Within r2SCAN+D3, CaF2·4H2O (space group C2) is found to have a density of 1.85 g/cm³.
Within GGA-PBE, Fe6Si2P (space group P-62m) is found to have a density of 6.81 g/cm³, a cohesive energy of 5.06 eV/atom and a DOS at the Fermi level of 0.70 per eV per atom.
Lu2SnTe4 (space group P4122) was studied in r2SCAN+rVV10, where its density equals 6.98 g/cm³, its energy above the convex hull of competing phases equals 40 meV atom⁻¹ and its cohesive energy equals 4.38 eV/atom.
Within r²SCAN, TiPN3 (space group C2/c) is found to have a density of 4.08 g/cm³ and a cohesive energy of 5.51 eV/atom.
Mo7O(P2O7)6 (space group Amm2) was studied in r2SCAN+U, where its density equals 3.37 g/cm³.
Within r²SCAN, NiAuSnBi (space group P21/m) is found to have a density of 11.52 g/cm³, an energy above the convex hull of competing phases of 22 meV atom⁻¹, a cohesive energy of 3.50 eV/atom and a DOS at the Fermi level of 0.46 per eV per atom.
Within r²SCAN, Gd3CdN (space group Pm-3m) is found to have a density of 8.53 g/cm³, an energy above the convex hull of competing phases of -21 meV atom⁻¹, a cohesive energy of 4.46 eV/atom and a DOS at the Fermi level of 0.49 per eV per atom.
LiVF3 (space group P21/c) was studied in r2SCAN+rVV10, where its density equals 3.73 g/cm³, its energy above the convex hull of competing phases equals 43 meV atom⁻¹ and its cohesive energy equals 4.91 eV/atom.
SmZn3 (space group Cmcm) was studied in GGA-PBE, where its density equals 7.32 g/cm³, its energy above the convex hull of competing phases equals 36 meV atom⁻¹ and its DOS at the Fermi level equals 0.56 per eV per atom.
Li2IrAl (space group F-43m) was studied in GGA-PBE, where its density equals 7.24 g/cm³, its energy above the convex hull of competing phases equals -10 meV atom⁻¹, its cohesive energy equals 3.97 eV/atom and its DOS at the Fermi level equals 0.29 per eV per atom.
Pt2ZrSe6 (space group P-31m) was studied in r2SCAN+rVV10, where its density equals 7.31 g/cm³, its energy above the convex hull of competing phases equals 97 meV atom⁻¹ and its cohesive energy equals 4.55 eV/atom.
Within r²SCAN, CeNi5P3 (space group Cmcm) is found to have a density of 7.39 g/cm³, an energy above the convex hull of competing phases of -46 meV atom⁻¹, a cohesive energy of 5.01 eV/atom and a DOS at the Fermi level of 0.64 per eV per atom.
MnOsO4 (space group P21/c) was studied in r2SCAN+U, where its density equals 7.98 g/cm³ and its DOS at the Fermi level equals 0.24 per eV per atom.
FeOBr (space group I212121) was studied in GGA-PBE, where its density equals 2.89 g/cm³ and its cohesive energy equals 4.04 eV/atom.
potassium tin tribromide (KSnBr3) (space group R3c) was studied in r2SCAN+rVV10, where its density equals 3.64 g/cm³, its energy above the convex hull of competing phases equals 37 meV atom⁻¹ and its cohesive energy equals 3.04 eV/atom.
Within r²SCAN, NiWN2 (space group P63/mmc) is found to have a density of 11.81 g/cm³, an energy above the convex hull of competing phases of 94 meV atom⁻¹, a cohesive energy of 5.81 eV/atom and a DOS at the Fermi level of 0.02 per eV per atom.
Within r²SCAN, V3AsN (space group Cmcm) is found to have a density of 6.62 g/cm³, an energy above the convex hull of competing phases of 61 meV atom⁻¹, a cohesive energy of 5.19 eV/atom and a DOS at the Fermi level of 0.60 per eV per atom.
Rb2NiP2 (space group Cmcm) was studied in r2SCAN+rVV10, where its density equals 3.88 g/cm³, its cohesive energy equals 3.04 eV/atom and its DOS at the Fermi level equals 0.77 per eV per atom.
Within r²SCAN, Ba3Ni2F10 (space group Amm2) is found to have a density of 5.02 g/cm³, an energy above the convex hull of competing phases of 39 meV atom⁻¹ and a cohesive energy of 5.01 eV/atom.
Within r²SCAN, ZrFe4P2 (space group P42/mnm) (treated as non-magnetic) is found to have a density of 7.60 g/cm³, a cohesive energy of 4.88 eV/atom and a DOS at the Fermi level of 1.024 per eV per atom.
Na4PuO5 (space group I4/m) was studied in r²SCAN, where its density equals 5.39 g/cm³, its energy above the convex hull of competing phases equals -1 meV atom⁻¹ and its cohesive energy equals 4.44 eV/atom.
Ti2F5 (space group C2/c) was studied in r2SCAN+U, where its density equals 3.31 g/cm³.
RbSbS2 (space group C2/c) was studied in r²SCAN, where its density equals 3.41 g/cm³, its energy above the convex hull of competing phases equals -29 meV atom⁻¹ and its cohesive energy equals 3.16 eV/atom.
Within r2SCAN+U, Ni2Al2O5 (space group C2/m) is found to have a density of 4.97 g/cm³ and an energy above the convex hull of competing phases of 77 meV atom⁻¹.
Within r²SCAN, LiMn5N4 (space group P-42m) is found to have a density of 4.74 g/cm³, a cohesive energy of 4.04 eV/atom and a DOS at the Fermi level of 0.337 per eV per atom.
Pr3Zn11 (space group Immm) was studied in GGA-PBE, where its density equals 6.66 g/cm³, its energy above the convex hull of competing phases equals 153 meV atom⁻¹ and its DOS at the Fermi level equals 0.51 per eV per atom.
Yb2Zr3O8 (space group C2/m) was studied in r²SCAN, where its density equals 6.76 g/cm³, its energy above the convex hull of competing phases equals 52 meV atom⁻¹ and its cohesive energy equals 6.93 eV/atom.
YbMnSb2 (space group P4/nmm) was studied in r²SCAN, where its density equals 7.90 g/cm³, its energy above the convex hull of competing phases equals -27 meV atom⁻¹, its cohesive energy equals 3.29 eV/atom and its DOS at the Fermi level equals 0.36 per eV per atom.
RaThBr6 (space group R-3) was studied in r²SCAN, where its density equals 5.48 g/cm³, its energy above the convex hull of competing phases equals 53 meV atom⁻¹ and its cohesive energy equals 4.06 eV/atom.
Cs2Sn2Se5 (space group C2) was studied in r2SCAN+rVV10, where its density equals 4.81 g/cm³, its energy above the convex hull of competing phases equals 23 meV atom⁻¹ and its cohesive energy equals 3.32 eV/atom.
Within r2SCAN+rVV10, CdI2-type vanadium diiodide is found to have a density of 5.28 g/cm³, an energy above the convex hull of competing phases of -164 meV atom⁻¹ and a cohesive energy of 3.47 eV/atom. In the lab, it shows a density of 5.25 g/cm³ (X-ray density) and a cohesive energy of 3.4 eV per atom (heats of formation).
Within r²SCAN, MgCuSi (space group Pnma) is found to have a density of 4.24 g/cm³, an energy above the convex hull of competing phases of 46 meV atom⁻¹, a cohesive energy of 3.57 eV/atom and a DOS at the Fermi level of 0.31 per eV per atom.